Computed values

Calculations on R-Nb2O5 (C2/m) with r2SCAN+rVV10 yield an energy of formation of -2.90 eV per atom. Experiment gives Nb2O5 (phase not stated) a formation enthalpy of -1900 kJ/mol, or -2.813 eV/atom (298 K).

With r²SCAN, we obtain for trigonal Ge<sub>3</sub>N<sub>4</sub> (germanium nitride) (P-3m1) a net moment of 0.00 μB per atom.

Calculations on monoclinic Cr<sub>2</sub>Si (C2/m) with r²SCAN yield an energy of formation of -0.14 eV per atom.

With r2SCAN+U, we obtain for NiFeO(PO4) (Pnma) a shear modulus of 62 GPa and a Young's modulus of 165 GPa.

Calculations on triclinic IrIn<sub>2</sub>O<sub>5</sub> (P-1) (ISPIN = 1) with r²SCAN yield an energy of formation of -1.32 eV per atom.

With PBEsol, we obtain for monoclinic ReV<sub>8</sub>Ge (P2/m) a net moment of 0.00 μB per atom.

With r²SCAN, we obtain for rhombohedral AlSi<sub>3</sub>C<sub>3</sub>N (R3m) a net moment of 0.00 μB per atom.

With r2SCAN+rVV10, we obtain for rhombohedral GaCdAsO (R3) an energy of formation of -0.98 eV per atom.

Calculations on monoclinic Mn<sub>2</sub>Sr<sub>5</sub>O<sub>9</sub> (C2/m) with r2SCAN+U yield a largest atomic moment of 2.56 μB, a magnetisation of 0.00 T and a lead of parallel spins over the best other order of -37.3 meV per magnetic atom.

With r2SCAN+rVV10, we obtain for hexagonal Bi<sub>4</sub>Pd<sub>3</sub>Rh<sub>2</sub> (P6<sub>3</sub>/mmc) an energy of formation of -0.20 eV per atom.

With r²SCAN, we obtain for cubic NiNdSb (F-43m) an energy of formation of -0.94 eV per atom.

Calculations on ErZrSbO5 (P21/c) with r2SCAN+rVV10 (remark: 4f levels left out) yield a calculated band gap of 2.67 eV.

With DD-r2SCANH with spin-orbit coupling, we obtain for ZnAl2S4 (R32) a calculated band gap of 4.53 eV. In the lab, ZnAl2S4 (layered hexagonal) shows a band gap of 4.36 eV.

Calculations on Cu5SeS4 (R-3m) with r2SCAN+rVV10 yield a net moment of 0.00 μB per atom.

Calculations on Rh2MnSi (Fm-3m) with r²SCAN yield a volume of 13.2 Å³ per atom.

Calculations on hexagonal HfCo<sub>2</sub>Ge (P6<sub>3</sub>/mmc) with r²SCAN yield a density of 10.79 g/cm³, an energy above competing phases of 95 meV/atom, a cohesive energy of 5.30 eV/atom and a states at Fermi level of 0.41 per eV per atom.

With the learned potential PET-MAD, at its own relaxed structure and not DFT's, we obtain for orthorhombic Sr<sub>2</sub>C<sub>3</sub> (Immm) a volume in a learned potential, at its own relaxed structure of 19.57 Å³ per atom, a formation energy in a learned potential, at its own relaxed structures of -0.160 eV per atom and an energy above rivals in a learned potential, at its own relaxed structures of 25 meV per atom.

Calculations on Zr5O3 (P-62m) with r²SCAN yield an energy of formation of -2.12 eV per atom.

Calculations on tetragonal Mn<sub>7</sub>O<sub>12</sub>P (I4<sub>1</sub>/acd) with r2SCAN+U yield a volume of 10.7 Å³ per atom.

With PBEsol+DMFT at 600 K with a fixed double counting, paramagnetic, we obtain for Fe5Sn7 (I4mm) a paramagnet's gap by DMFT of 0.0 eV, a mass enhancement by DMFT of 3.35, an electronic heat capacity coefficient γ by DMFT, per formula unit of 127.1 mJ/(mol K²), a largest instantaneous local moment along one axis by DMFT of 2.22 μB and a paramagnet's largest lasting local moment along one axis by DMFT of 1.60 μB.

With r2SCAN+rVV10, we obtain for orthorhombic Ba<sub>2</sub>Sb<sub>2</sub>Te<sub>5</sub> (Pnnm) a volume of 36.6 Å³ per atom.

With r²SCAN, we obtain for a (010) slab of hexagonal CrS (chromium(II) sulfide) (P6<sub>3</sub>/mmc) a work function of 5.14 eV.

With derived from DFT (r2SCAN), we obtain for Cs3RbPb2Sn2 (Cc) (start: r²SCAN) a band gap of the r2SCAN run from which G0W0 starts of 1.02 eV.

With r²SCAN, we obtain for hexagonal TaN<sub>2</sub> (tantalum dinitride) (P-6m2) an energy of formation of -0.56 eV per atom.